Computed values

Compound	Space group	Case	Functional	Remark	CBM depth below vacuum [eV]
MgLuAlO$_4$	R3m	(11$\bar{2}$0) slab, 8.4 Å film	BEEF-vdW	-	2.51
tetragonal bismuth oxide bromide	-	atomically thin sheet, 3 layers	mTASK	-	3.91
InCrS$_3$	-	neutral In vacancy (VIn) in a sheet, 20-atom cell	r²SCAN+rVV10	doubtful	6.44
Zn2NI	Pnma	(100) surface, 9.5 Å film	BEEF-vdW	-	4.78